First-principles data

| formula | system | theory | remark | log10 of the uptake rate on NiSi(010) over that on SiO2 (250 °C) |
|---|---|---|---|---|
| bare NiSi(010), in the setting Pnma, whose b is the shortest axis versus amorphous SiO2 with 4.1 OH per nm² | initial uptake of MoCl5 after the inhibitor (dimethylamino)trimethylsilane (100 Pa; a layer with a one-molecule gap in each cell wherever it stays, which leaves NiSi(010) with none), precursor pressure of 10 Pa | transition-state theory on optB88-vdW//r2SCAN+rVV10 (no better than guessing on published processes) | r2SCAN+rVV10 missed its lab check on sticking probabilities; first steps on ideal surfaces, not a film's selectivity; one patch of a glass that a learned potential made; the slab has a lower form; this approach missed its lab check on selectivity; uptake on NiSi(010) may be too high | 5.6 |